Calculated properties

DFT-HSE06 predicts that AgCuAlGaSe$_2$Te$_2$ (P2) ((2,2) superlattice) has a calculated band gap of 1.56 eV. mBEEF predicts that BaMg$_2$Pt (Cmcm) has a density of states within about 0.4 eV of the Fermi level of 0.524 states/eV per atom. HSE12s gives Pt2Mo-type VNi$_2$ a calculated band gap of 0.00 eV. WC gives Ba8PbGeP2 (P4/mmm) (1 + 1 superlattice) (remark: doubtful: it includes the strain energy of another functional's geometry) a formation energy of -0.66 eV/atom.